With rVV10, we obtain for NbWSe<sub>2</sub>Te<sub>2</sub> (Cm) an enthalpy of formation of -0.4 eV/atom.